Computed values

Mg5Y6Bi in Immm, neutral Y vacancy (next to 2 Bi, 6 Mg and 6 Y), 24-atom cell by r2SCAN → mean radial displacement of the defect's first coordination shell (positive outward) -0.097 Å, displacement d<sub>max</sub> of the most displaced host atom 0.360 Å
Mg<sub>6</sub>YAg<sub>4</sub> in P-6m2, no. 187 by SCAN → near-Fermi-level density of states (DOS, window half-width ≈ 0.4 eV) 0.407 states/eV per atom
Cs3KAu4 in Im-3m by PBEsol → S-wave velocity of the polycrystalline material 1.075 km s⁻¹, θ<sub>D</sub> from elastic constants 109.1 K
Mo<sub>2</sub>C in P-31m, no. 162 by r²SCAN+SOC → near-Fermi-level density of states (DOS, window half-width ≈ 0.4 eV) 0.632 states/eV per atom